Calculated properties

germanous oxide, 2D form, on the lattice of NiO / HSE06 hybrid DFT / computed energy gap 2.7 eV
Zr3NbN4 (space group Cmmm), +2.25% shear strain between [001] and [010] / DFT (PBEsol) / computed energy gap 0.0 eV
HfSnI8 (space group P2) / DFT-LDA / average volume per atom 37 Å^3/atom
diantimony triselenide (space group Pnma), -3% uniaxial strain along [001] / r²SCAN+rVV10 / computed energy gap 0.8 eV; vs experimental value: unstrained Sb2Se3 (orthorhombic, Pnma): band gap = 1.2 eV
NiAs-type AuSn, at 1 GPa / DFT (PBE) / N(E) within ~0.2 eV of E_F 0.331 states/eV per atom / avg. Fermi velocity v_F 11.54 10⁵ m/s
vanadium(II) sulfide (space group Cmcm) / DFT (PBE) / N(E) within ~0.4 eV of E_F 0.749 states/eV per atom
A-type gadolinium sesquioxide, -3% uniaxial strain along [1-100] / optB86b-vdW+U / maximum atom-resolved spin moment 6.841 μB
Pb4STe3 (space group Pm) / DFT (PBE) / computed energy gap 0.6 eV